Computed values

The (11-20) surface plane of CaMgSi (calcium magnesium silicide) in P-6m2 (11.4 Å thick film) was studied in PET-MAD-S 1.6 (machine-learned potential), where its specific surface energy equals 1.1 J/m².
Within DFT (PBEsol), the (001) surface plane of rock-salt potassium fluoride (21.2 Å thick film) is found to have a specific surface energy of 0.2 J/m².
Within PBE+D3(BJ), the (110) surface plane of Li3As (lithium arsenide) in Fm-3m (15.2 Å thick film) (remark: doubtful: it includes the strain energy of another functional's geometry) is found to have a specific surface energy of 1.0 J/m².
The (110) surface plane of rutile germanium dioxide (6.3 Å thick film) was studied in PBEsol+D3(BJ) (remark: doubtful: it includes the strain energy of another functional's geometry), where its specific surface energy equals 1.2 J/m².
Within DFT (r2SCAN), the (001) surface plane of ZnS (zinc sulfide) in P42/mnm (15.2 Å thick film) is found to have a specific surface energy of 0.6 J/m².
Within DFT (LDA), the (11-20) surface plane of PbSnSSe in R3m (6.3 Å thick film) (remark: doubtful: it includes the strain energy of another functional's geometry) is found to have a specific surface energy of 0.5 J/m².
The (010) surface plane of ordered Sb2Se1.5Te1.5 in C2/m (8.3 Å thick film) was studied in DFT (r2SCAN) (remark: doubtful: it includes the strain energy of another functional's geometry), where its specific surface energy equals 0.2 J/m².
The (100) surface of MnP-type NiSi in Pnma (5.1 Å film) was studied in DFT (LDA) (remark: doubtful: it includes the strain energy of another functional's geometry), where its specific surface energy equals 2.5 J/m².
Within DFT (LDA), the (100) surface plane of ordered Pt2Ge0.5Si0.5 in C2/m (13.3 Å thick film) (remark: doubtful: it includes the strain energy of another functional's geometry) is found to have a specific surface energy of 1.5 J/m².
Within r²SCAN+D3(BJ), the (010) surface of MgZnO2 in C2/m (6.0 Å film) is found to have a specific surface energy of 2.3 J/m².
The (001) surface plane of rock-salt magnesium selenide in Fm-3m (13.6 Å thick film) was studied in DFT (PBE) (remark: doubtful: it includes the strain energy of another functional's geometry), where its specific surface energy equals 0.4 J/m².
Within DFT (r2SCAN), the (110) surface of rock-salt YSb in Fm-3m (13.0 Å film) (remark: doubtful: it includes the strain energy of another functional's geometry) is found to have a specific surface energy of 1.1 J/m².
Within SevenNet-0 (machine-learned potential), the (100) surface plane of Ag2S (silver sulfide) in Cmcm (4.6 Å thick film) is found to have a specific surface energy of 0.1 J/m².
Within PET-OMat-S (machine-learned potential), the (010) surface plane of ordered Sn0.5Ge0.5S in Cm (7.7 Å thick film) is found to have a specific surface energy of 0.1 J/m².
Within DFT (PBEsol), the (001) surface plane of PdSeS in P21/c (11.1 Å thick film) is found to have a specific surface energy of 0.7 J/m².
The (110) surface of RuRhAl2 in P4/mmm (8.4 Å film) was studied in DFT (PBE) (remark: doubtful: it includes the strain energy of another functional's geometry), where its specific surface energy equals 2.1 J/m².